Crystal; Method; Remark; γGB [J/m^2]; Excess volume per unit area [Å]
(41-54) twin interface in WC-type TaN; DFT (r2SCAN); "not checked against measurements; a lower structure may exist"; 3.455; 0.70